Simulation summary

r2SCAN meta-GGA run on single Li impurity in porous organosilicate glass (SiCOH) with methyl groups numbering two-thirds of the Si atoms, charge +1, mean over cells' lowest sites (remark: this method missed its lab check; the glass is a bond-switching model) finished: first-neighbour distance of the Li atom = 1.95 Å